Calculated properties

Task: estimate the PBE0-D3(BJ) result for the gas-phase reaction BEt3 + HF → BEt2F + C2H6 (remark: not checked against measurements; the barrier from the reactants' complex may be much higher).
Answer: apparent enthalpy barrier of the single step at 298 K, relative to infinitely separated reactants 66.7 kJ mol⁻¹ and entropy of the transition state relative to the separated reactants at 298 K and 1 bar, single step -142 J/(mol K)

Q: What does r²SCAN+rVV10 give for single K adatom on a free-standing pristine 1H-MoTe2 monolayer (at the highest point of the minimum-energy path through the sheet)?
A: The E_def(sheet) is 5.18 eV.

Q: What does r²SCAN on PBEsol geometries give for substitutional Re on the Rh site at the 1/2⟨110⟩ 60° dislocation in Rh in Fm-3m (dislocation with b = 1/2⟨110⟩ lying along ⟨110⟩ in the (111) slip plane, defect–image distance 8.0 Å along the line) (remark: this method missed its lab check in other metals)?
A: The defect–dislocation binding energy, positive for attraction is 0.16 eV.

Task: estimate the HISS result for O vacancy in a-InGaZnO4 (quench rate 270 K/ps) (N = 168 atoms, sample 8, E_F − E_CBM = 0, with respect to ½O2) (remark: a learned potential made the glass; not checked against measurements; corrected for the glass's own relaxation).
Answer: formation plus migration energy for long-range diffusion, from the lowest-energy site, charge state +2 4.51 eV

Task: estimate the r2SCAN meta-GGA result for Mo in Im-3m (under [110] uniaxial compressive stress).
Answer: ε_trans along [001] at ε_axial = −0.8% 0.1 %, ε_trans along [001] at ε_axial = −2% 0.4 %, ε_trans along [001] at ε_axial = −4% 0.9 %, ε_trans along [001] at ε_axial = −6% 1.6 %, ε_trans along [001] at ε_axial = −8% 2.4 % and ε_trans along [001] at ε_axial = −10% 3.7 %

Q: What does HSE06-D3(BJ)//r²SCAN+rVV10 give for the reaction [C2H3O2]* + HfCpCl3 → Cl* + [C2H3O2]Hf(C5H5)Cl2 (HfCpCl3 = trichloro(cyclopentadienyl)hafnium) at a full inhibitor layer of acetic acid (bound by AcOH + OH* → C2H3O2* + H2O; 3.4 per nm²) on amorphous SiO2 with 4.1 OH per nm² (1.45 nm² cell) (remark: not checked against measurements; one patch of a glass that a learned potential made; the slab has a lower form)?
A: The ΔE_rxn (separated reactants → adsorbed products) is -0.85 eV and the overall energy change of reaction from isolated reactants to isolated products is 0.30 eV.

Task: estimate the B3LYP-D4/C-PCM result for the third intermediate in the aqueous cleavage of the Si-N bond of Si(NH2)3-NHSiF3 (a cluster model of silicon nitride) by H3PO4 (3 further explicit waters, etchant at 1 mol/L, associative path; at this point: adduct).
Answer: Si–N_LG distance (LG: leaving group) 2.043 angstrom, length of the new Si-O bond 1.680 angstrom and ∠(new ligand–central atom–leaving group) 83 degrees

Task: estimate the HSE06 on r²SCAN+rVV10 geometries result for a free-standing (111) film of 3 cation layers cut from rhombohedral (R3) HfO2 (indexed on a 5.1 × 5.1 × 5.1 Å cell, bare, faces named by its polarization as cut) (remark: not checked against measurements; the film left that phase as it relaxed, and what it became depends on the search; the k-mesh can miss a band edge).
Answer: ionisation potential at the positive polar surface 7.90 eV, ionization energy (IE) at the face with negative polarization charge 7.90 eV, χ (P⁺ surface) 1.94 eV, E_vac − E_CBM at the negative polar face 1.94 eV and theoretical bandgap (counting any surface states) 6.0 eV